MS0 run on Pd₃Pt (No. 139) finished: formation energy per atom = 0.0 eV/atom
r²SCAN+SOC run on Zr₂Ta (No. 139) (remark: doubtful) finished: mean magnitude of the group velocity on the Fermi surface = 2.536 10⁵ m/s
HSEsol run on LaNiGa (P-6m2) finished: computed energy gap = 0.0 eV
PBEsol+D3(BJ) run on Zn₂SrTeO₆ (No. 148) (remark: doubtful: it includes the strain energy of another functional's geometry) finished: formation energy per atom = -1.8 eV/atom
r2SCAN meta-GGA run on BiCa₂NaO (No. 123) finished: V/N = 22 A^3/atom
SG4 run on GaCuPtMg (No. 216) finished: computed energy gap = 0.0 eV
optB88-vdW run on ZnCoY₂C (No. 123) finished: computed energy gap = 0.0 eV
LDA+SOC run on Fe5Ni (P4/mmm), -1.5% uniaxial strain along [001] (remark: not the ground state) finished: computed energy gap = 0.0 eV
MACE-MPA-0 (machine-learned potential) run on CuNiY₂C (No. 123) finished: V/N = 18 A^3/atom
HSE12s run on CrVB₂ (No. 38), at 5 GPa finished: computed energy gap = 0.0 eV
DFT (PBEsol) run on TaCuGa2 (P4/mmm) finished: lowest Γ-point phonon frequency excluding acoustic modes (imaginary reported as negative) = 112.0 1/cm, ρab (phonon-limited, 300 K) = 8.944 μΩ·cm, phonon resistivity ρph parallel to c at T = 300 K = 7.448 μΩ·cm, λep = 0.200, mean free path of electrons at 300 K = 19.26 nm
mBEEF run on Sc₃Y₂N₅ (No. 12) finished: formation energy per atom = -2.0 eV/atom